{"formula": "W3Zn2CdAl6", "sg": "Fmmm", "xc": "vdW-DF3-opt2", "density of states within about 0.4 eV of the Fermi level [states/eV per atom]": 0.139}
{"formula": "PbS2", "sg": "I4/mcm", "xc": "r²SCAN", "lattice constant a [Å]": 6.152, "lattice constant c [Å]": 7.554, "density [g/cm³]": 6.303, "mean distance to the nearest neighbour [Å]": 2.418, "mean distance from Pb to its 8 nearest neighbours [Å]": 3.096}
{"formula": "TiPt2S3Se3", "sg": "P3m1", "case": "-1.5% biaxial strain in the (0001) plane", "xc": "r²SCAN+D3(BJ)", "energy relative to the unstrained cell [meV/atom]": 5.197, "mean in-plane stress, positive in tension [GPa]": -2.690}
{"formula": "AgAuSrSnCl6", "sg": "R3", "xc": "TASK", "electron effective mass [m_e]": 0.99}
{"formula": "GeBi2Se4", "sg": "R-3m", "case": "at 1 GPa", "xc": "r²SCAN", "calculated band gap [eV]": 0.58}
{"formula": "Cu2ZrS3", "sg": "C2/m", "xc": "PET-OMAD-S (machine-learned potential)", "volume [Å³/atom]": 18.1}
{"formula": "BaPdNiGa", "sg": "R3m", "xc": "DFT-LDA", "density of states within about 0.2 eV of the Fermi level [states/eV per atom]": 0.499, "mean Fermi velocity [10⁵ m/s]": 4.449}
{"formula": "Ga2SiSe", "sg": "I-42d", "xc": "GGA-PBEsol", "remark": "doubtful", "electron effective mass [m_e]": 0.07}